Calculated properties

1. MoW3Si8 in Cmmm, +3.6% biaxial strain in the (010) plane: PET-MAD-S 1.6 (machine-learned potential) atomic volume 14.1 Å^3/atom
2. Cr2VScO6 in R3: MACE-MPA-0 (machine-learned potential) (remark: not the ground state; without LO-TO splitting) ω_max(Γ) 664 cm-1
3. GaNi3 in I4/mmm, +0.75% uniaxial strain along [110]: SOGGA11 (remark: doubtful: the average over energy may be far from the value at the Fermi level itself, and can even change the other way) N(E) within ~0.2 eV of E_F 1.539 states/eV per atom
4. GaInPSb in Pmmm, on the lattice of InGaAsSb: PBEsol N(E) within ~0.2 eV of E_F 0.501 states/eV per atom, mean Fermi speed 6.947 10⁵ m/s
5. Zn2Pb2SSe3 in R3m: r2SCAN mass per unit volume 5.929 g/cm^3, mean NN distance 2.583 angstrom, a 4.020 angstrom, c 48.88 angstrom, mean bond length between the Pb site and its 4 nearest neighbours 2.953 angstrom
6. SnTiMg4O8 in P-1, -1.5% biaxial strain in the (001) plane, other dimensions held: PBEsol calculated lowest direct bandgap 2.673 eV
7. Pt2CoW2Si4 in P3m1: SevenNet-l3i5 (machine-learned potential) Voigt–Reuss–Hill shear modulus 24.56 GPa, VRH-averaged elastic modulus E 70.43 GPa, elastic constant C11 199.3 GPa, elastic constant C12 155.0 GPa, elastic constant C13 169.0 GPa, elastic constant C33 234.1 GPa
8. NbS in P-6m2, -2% biaxial strain in the (10-10) plane: r2SCAN N(E) within ~0.2 eV of E_F 0.571 states/eV per atom, mean Fermi speed 5.907 10⁵ m/s, E_strain 15.17 meV atom⁻¹, mean biaxial stress (tension positive) -7.909 GPa
9. Al5Co2Ta in I4/mmm: MACE-MPA-0 (machine-learned potential) lowest Γ-point phonon frequency excluding acoustic modes (imaginary reported as negative) 117.9 cm-1
10. BiAu5 in P2/m: LDA calculated VBM–CBM gap 0.00 eV
11. SnPb5S5Se in Pm: PBEsol formation energy per atom -0.53 eV per atom
12. KB2SbO6 in R-3: SevenNet-0 (machine-learned potential) lowest Γ-point phonon frequency excluding acoustic modes (imaginary reported as negative) 104.2 cm-1